Simulation summary

Compound; Symmetry; Functional; Result
La2SnAs; Cmcm; r²SCAN+rVV10; Fermi-level density of states g(E_F) in the presence of SOC 0.51 per eV per atom
Y2AgSi3; Imm2, No. 44; DFT-r2SCAN; "plasma energy ħω_p 3.76 eV; RMS Fermi velocity 5.91 ×10⁵ m/s; ρ·λ 21.7 ×10⁻¹⁶ Ω m²; smallest intraband plasma frequency 3.00 eV; plasma frequency along the direction where it is highest 4.40 eV; ρ × λ (best axis) 15.6 ×10⁻¹⁶ Ω m²"
MgAl2(AsO4)2(OH)2·8H2O; P-1, No. 2; GW (G₀W₀@r²SCAN); "calculated smallest direct band-gap energy E_g,dir 8.04 eV; Z(VBM) 0.80; quasiparticle weight at the conduction band minimum 0.86; calculated electronic band gap E_g with SOC included 7.96 eV; calculated lowest direct energy gap with spin–orbit effects 8.04 eV"
Rb2MgH4; Pnma; DFT-r2SCAN; electron effective mass 0.82 m₀